Simulation summary

r2SCAN0 gives Ni4SnSiO8 (F-43m) (remark: doubtful: it includes the strain energy of another functional's geometry) an alloy formation enthalpy from the Fd-3m parent compounds Ni2SiO4 and Ni2SnO4 of 24.45 meV atom⁻¹.